Calculated properties

Experimentally, unstrained KTaO3 (cubic perovskite, Pm-3m) has a density of 7.012 g/cm³.
Q: What does DFT-r2SCAN give for potassium tantalate (KTaO₃) [Pm3̄m, cubic] (+1% uniaxial deformation along [110])?
A: The density is 6.942 g/cm^3, the avg. NN distance rNN is 2.163 Å, the minimum first-shell distance around O is 1.996 Å, the first-shell O bond distance (max.) is 2.004 Å and the average lateral strain is -0.256 %.

Q: What does DFT-r2SCAN give for YCu₂Ag₂Zn₂ [Imm2, orthorhombic]?
A: The density is 8.197 g/cm^3, the avg. NN distance rNN is 2.575 Å, the cell parameter a is 5.089 Å, the cell parameter along the b axis is 6.733 Å, the cell length c is 6.652 Å and the average distance from Cu to its 11 nearest neighbors is 2.795 Å.

Q: What does DFT-r2SCAN give for In₄GaNSb₄ [R3m, rhombohedral]?
A: The density is 5.742 g/cm^3, the avg. NN distance rNN is 2.581 Å, the cell parameter a is 4.363 Å, the cell length c is 54.22 Å and the average nearest-neighbor distance at the 4-coordinate N site is 2.452 Å.

Q: What does DFT-r2SCAN give for ordered AlSi₀.₂₅Ge₀.₇₅P [Cm, monoclinic]?
A: The density is 3.121 g/cm^3, the avg. NN distance rNN is 2.375 Å, the cell parameter a is 19.43 Å, the cell parameter along the b axis is 3.902 Å, the cell length c is 6.751 Å and the interaxial angle β in the conventional cell is 96.64 °.

Q: What does DFT-r2SCAN give for Tl₃PS₃ [R3m, rhombohedral]?
A: The density is 6.576 g/cm^3, the avg. NN distance rNN is 2.529 Å, the cell parameter a is 9.739 Å, the cell length c is 6.828 Å and the average nearest-neighbor distance at the 3-coordinate P site is 2.118 Å.

Q: What does DFT-r2SCAN give for Ir2PdPtO8 [Immm]?
A: The density is 10.47 g/cm^3, the avg. NN distance rNN is 1.960 Å, the cell parameter a is 6.350 Å, the cell parameter along the b axis is 6.367 Å, the cell length c is 6.387 Å and the average distance from Pd to its 6 nearest neighbors is 2.023 Å.

Task: estimate the DFT-r2SCAN result for NiFe₃ [Pmmm, orthorhombic].
Answer: density 8.002 g/cm^3, avg. NN distance rNN 2.436 Å, cell parameter a 2.491 Å, cell parameter along the b axis 3.859 Å, cell length c 4.883 Å and average nearest-neighbor distance at the 12-coordinate Fe site 2.557 Å

Q: What does DFT-r2SCAN give for Sc3PtGa2Al3 [P-62m]?
A: The density is 5.761 g/cm^3, the avg. NN distance rNN is 2.668 Å, the cell parameter a is 6.674 Å, the cell length c is 4.113 Å and the average nearest-neighbor distance at the 9-coordinate Pt site is 2.677 Å.

Q: What does DFT-HSE06 give for NaSr₂AsO [P4/mmm, tetragonal]?
A: The density is 4.217 g/cm^3, the avg. NN distance rNN is 2.588 Å, the cell parameter a is 4.997 Å, the cell length c is 4.561 Å and the average nearest-neighbor distance at the 2-coordinate Na site is 2.280 Å.

Q: What does DFT-PBEsol give for KI2 [P-1]?
A: The density is 3.518 g/cm^3, the avg. NN distance rNN is 3.198 Å and the ⟨dNN⟩ for I is 3.049 Å.

Task: estimate the DFT-r2SCAN result for SbNO [P3₂, trigonal].
Answer: density 5.027 g/cm^3, avg. NN distance rNN 1.933 Å, cell parameter a 5.290 Å, cell length c 6.205 Å and average nearest-neighbor distance at the 4-coordinate Sb site 1.941 Å

Task: estimate the DFT-PBEsol result for Na2YAgI2Br4 [P1].
Answer: density 4.164 g/cm^3, avg. NN distance rNN 2.760 Å, cell parameter a 7.300 Å, cell parameter along the b axis 7.461 Å, cell length c 7.763 Å and ⟨dNN⟩ for I 2.779 Å

Task: estimate the DFT-r2SCAN result for CdBe₂S₂Se [C222, orthorhombic].
Answer: density 4.431 g/cm^3, avg. NN distance rNN 2.248 Å, cell parameter a 3.498 Å, cell parameter along the b axis 6.806 Å, cell length c 8.610 Å and average nearest-neighbor distance at the 2-coordinate Be site 2.146 Å

Q: What does DFT-r2SCAN give for TaTiRu3Co3 [P4mm]?
A: The density is 11.43 g/cm^3, the avg. NN distance rNN is 2.573 Å, the cell parameter a is 3.719 Å, the cell length c is 7.447 Å and the average nearest-neighbor distance at the 12-coordinate Ti site is 2.646 Å.

Q: What does DFT-PBEsol give for Pb₃Ge₃S₂Se₂Te₂ [Cm, monoclinic]?
A: The density is 6.899 g/cm^3, the avg. NN distance rNN is 2.713 Å, the cell parameter a is 21.63 Å, the cell parameter along the b axis is 4.152 Å, the cell length c is 7.520 Å and the interaxial angle β in the conventional cell is 110.2 °.

Task: estimate the DFT-HSE06 result for Rb₂K₂BeAsP [R3m, rhombohedral].
Answer: density 2.421 g/cm^3, avg. NN distance rNN 2.839 Å, cell parameter a 5.713 Å, cell length c 26.50 Å, ⟨dNN⟩ for As 2.081 Å and ⟨dNN⟩ for P 1.979 Å

Q: What does r²SCAN+rVV10 give for ZrWSe₂Te₂ [P2/m, monoclinic]?
A: The density is 7.566 g/cm^3, the avg. NN distance rNN is 2.661 Å, the cell parameter a is 6.260 Å, the cell parameter along the b axis is 3.651 Å, the cell length c is 6.621 Å and the interaxial angle β in the conventional cell is 93.39 °.

Q: What does DFT-r2SCAN give for LaTeI [P4/nmm]?
A: The density is 6.218 g/cm^3, the avg. NN distance rNN is 3.255 Å, the cell parameter a is 4.941 Å, the cell length c is 8.609 Å and the average nearest-neighbor distance at the 8-coordinate I site is 3.436 Å.

Task: estimate the DFT-PBEsol result for YScZn₄ [C2/m, monoclinic].
Answer: density 6.222 g/cm^3, avg. NN distance rNN 2.719 Å, cell parameter a 11.29 Å, cell parameter along the b axis 3.109 Å, cell length c 6.256 Å and interaxial angle β in the conventional cell 106.0 °

Q: What does DFT-r2SCAN give for BaMg2S3 [P-3m1]?
A: The density is 3.548 g/cm^3, the avg. NN distance rNN is 2.740 Å, the cell parameter a is 3.936 Å, the cell length c is 9.840 Å and the average nearest-neighbor distance at the 6-coordinate Ba site is 3.076 Å.

Task: estimate the DFT-r2SCAN result for RhAlF₆ [R3̄, rhombohedral].
Answer: density 4.555 g/cm^3, avg. NN distance rNN 1.829 Å, cell parameter a 4.850 Å, cell length c 13.09 Å and average nearest-neighbor distance at the 6-coordinate Rh site 1.981 Å

Task: estimate the DFT-r2SCAN result for Ba₅SrZrO₈ [Immm, orthorhombic].
Answer: density 5.422 g/cm^3, avg. NN distance rNN 2.419 Å, cell parameter a 7.466 Å, cell parameter along the b axis 7.648 Å, cell length c 10.66 Å and average distance from Sr to its 6 nearest neighbors 2.641 Å

Task: estimate the DFT-r2SCAN result for LaScPS [R3m, rhombohedral].
Answer: density 4.598 g/cm^3, avg. NN distance rNN 2.745 Å, cell parameter a 3.965 Å, cell length c 19.65 Å and average nearest-neighbor distance at the 6-coordinate Sc site 2.700 Å

Task: estimate the DFT-r2SCAN result for Ta4Ti2C3 [P3m1].
Answer: density 11.64 g/cm^3, avg. NN distance rNN 2.166 Å, cell parameter a 3.089 Å, cell length c 14.77 Å and average nearest-neighbor distance at the 3-coordinate Ti site 2.147 Å

Task: estimate the DFT-r2SCAN result for BaBe₂As₂ [I4/mmm, tetragonal].
Answer: density 5.108 g/cm^3, avg. NN distance rNN 2.549 Å, cell parameter a 3.871 Å, cell length c 13.24 Å and average nearest-neighbor distance at the 4-coordinate As site 2.339 Å

Task: estimate the DFT-r2SCAN result for VSi [Pnma].
Answer: density 5.061 g/cm^3, avg. NN distance rNN 2.405 Å, cell parameter a 5.996 Å, cell parameter along the b axis 3.650 Å, cell length c 4.739 Å and average nearest-neighbor distance at the 7-coordinate V site 2.497 Å

Q: What does DFT-PBEsol give for Lu₂Mn₃Fe [R3̄m, rhombohedral]?
A: The density is 11.01 g/cm^3, the avg. NN distance rNN is 2.592 Å, the cell parameter a is 4.869 Å, the cell length c is 12.58 Å and the average nearest-neighbor distance at the 16-coordinate Lu site is 2.940 Å.

Task: estimate the DFT-r2SCAN result for L21 Fe2MnGa [Fm-3m] (remark: not the ground state).
Answer: density 7.895 g/cm^3, avg. NN distance rNN 2.527 Å, cell parameter a 5.837 Å and average nearest-neighbor distance at the 8-coordinate Fe site 2.527 Å

Experimentally, unstrained BAs (F-43m) has a density of 5.22 g/cm³.
Task: estimate the DFT-r2SCAN result for cubic boron arsenide [F4̄3m, cubic] (+2% uniaxial deformation along [001]).
Answer: density 5.127 g/cm^3, avg. NN distance rNN 2.082 Å, minimum first-shell distance around B 2.082 Å, first-shell B bond distance (max.) 2.082 Å and average lateral strain -0.351 %

As measured, CdS (P63mc) has a density of 4.8 g/cm³ (Ag-activated scintillator).
Q: What does DFT-r2SCAN give for cadmium sulfide (CdS) [R3m, rhombohedral]?
A: The density is 4.724 g/cm^3, the avg. NN distance rNN is 2.545 Å, the cell parameter a is 4.159 Å, the cell length c is 61.03 Å and the average nearest-neighbor distance at the 4-coordinate Cd site is 2.545 Å.

Experiment gives KCl (Fm-3m) a density of 1.99 g/cm³ (300 K).
Q: What does DFT-PBEsol give for potassium chloride (KCl) [P6₃/mmc, hexagonal]?
A: The density is 1.645 g/cm^3, the avg. NN distance rNN is 3.059 Å, the cell parameter a is 5.299 Å, the cell length c is 6.187 Å and the average nearest-neighbor distance at the 4-coordinate K site is 3.068 Å.

Task: estimate the DFT-r2SCAN result for Nb₈Ni₃Ru [C2/m, monoclinic].
Answer: density 8.963 g/cm^3, avg. NN distance rNN 2.611 Å, cell parameter a 8.534 Å, cell parameter along the b axis 7.186 Å, cell length c 6.528 Å and interaxial angle β in the conventional cell 109.2 °